Computed values

compound  symmetry  system  method  remark  result
elementary step N2H4(ad) → NH2NH(ad) + H(ad) on acac-modified Mo(321) (ligand density 1.8 nm⁻²)  -  1.67 nm² cell, acac: acetylacetonate  r2SCAN+rVV10//rev-vdW-DF2  the same calculation in rev-vdW-DF2 missed its lab check on clean surfaces' barriers; the layer has a lower arrangement that the search missed; the clean surface's cell may differ in width  transition-state destabilisation relative to the clean surface, both energies referenced to the gas (positive = less stable) 0.02 eV
shorted metal-ferroelectric-metal structure of Pca2_1 Hf0.5Zr0.5O2(001) with Ti-terminated TiN(111) as top and bottom electrodes  -  t = 8 cation layers, ordered alloy, B1 TiN strain-matched to the film, abrupt monodomain model, P = 0 for cubic fluorite, 1/2 excess N per outermost cation at the top interface, P pointing from bottom to top  PBEsol on r2SCAN+rVV10 geometries  not checked against measurements; a band edge is near the Fermi level in r2SCAN+rVV10, so carriers may spill into the film; electrons in the film probably pin an interface's barrier; the reference film became distorted at an interface  electron barrier shift ΔΦ_e at the upper interface (nonstoichiometric minus stoichiometric) -0.07 eV
Si3N4 on the polar faces of Al0.25Ga0.75N  -  Si atom (bonded to 3 N at 1.76 to 1.83 Å and 1 Si at 2.58 Å; 1.3 Å from the defect's centre; 3.3 Å into the amorphous Si3N4 from the interface at the N face (000-1) of Al0.25Ga0.75N) at an N vacancy (charge +1; 4.0 Å into the amorphous Si3N4 from the interface at the N face (000-1) of Al0.25Ga0.75N) in a stack  r2SCAN ΔSCF on HSE06 geometries  atoms' shifts narrowly missed their lab check; one small model of the interface; the frozen core made Si's shifts 12% too large in test molecules  Si 2p CLS vs. the same atom with the defect absent 0.50 eV
Al_Ge point defect in unsupported puckered 2D GeS  -  -  rev-vdW-DF2  such values missed their lab check  transition level ε(0/-1) measured from the VBM 1.31 eV; transition level ε(0/-1) measured down from the CBM 0.35 eV; CTL (0/-1) w.r.t. vacuum -3.85 eV
β-Si3N4(0001) surface terminated with 6.0 NH2 and 6.0 NH per nm²  -  band of the Si-C stretch of CH3 bonded to Si (the lower in wavenumber of 2 such; one mode per cell) at the reacting site after the step N-H* + SiMe2(NMe2)2 → N-SiMe(NMe2)2* + CH4, simulation cell of 1.5 nm²  rev-vdW-DF2  such values missed their lab check in r2SCAN+rVV10; the product may have lower forms  ν̃_harm 695 cm^-1
single Co adatom on W-substituted Cu(100) (W in 1/4 of the top layer)  -  -  RPBE  the same calculation in r2SCAN+rVV10 missed its lab check on metal adatoms; the adatom is metastable, as it's lower once it enters or rearranges the surface; the adatom is partly embedded, or the surface buckles under it; the added element's arrangement is assumed  adatom binding energy relative to the free atom (negative = bound) -4.370 eV
zinc-blende Si0.5Ge0.5  F-43m  Si monovacancy adjacent to Ge-site P, ordered alloy, total magnetic moment 0 μB for q = +1 and 1 μB for q = 0  DD-r2SCAN  -  ΔQ (+1/0) 3.84 amu^½ Å; maximum atomic displacement between charge states +1 and 0 0.25 Å
beta-Ga2O3  C2/m  O-site C adjacent to Ga-site Be, charge +1, O position with CN 3 and d(O–Ga) = 1.84–1.94 Å, plus Ga position with CN 4 and d(Ga–O) = 1.84–1.87 Å  r2SCAN  such values missed their lab check, which had only other elements  Ga 2p E_B(defective) − E_B(pristine) in the initial-state picture for an atom 2.3 Å from the defect centre 0.21 eV; Ga 2p E_B(defective) − E_B(pristine) in the initial-state picture for an atom 2.9 Å from the defect centre 0.82 eV; Ga 2p E_B(defective) − E_B(pristine) in the initial-state picture for an atom 3.5 Å from the defect centre 0.27 eV; Ga 2p E_B(defective) − E_B(pristine) in the initial-state picture for an atom 3.8 Å from the defect centre 0.12 eV; Ga 2p E_B(defective) − E_B(pristine) in the initial-state picture for an atom 4.0 Å from the defect centre 0.77 eV